Calculated properties

Within rev-vdW-DF2, AlNbF8 in Amm2 (remark: doubtful: two programs disagree under rev-vdW-DF2) is found to have a volume of 13.6 Å³ per atom.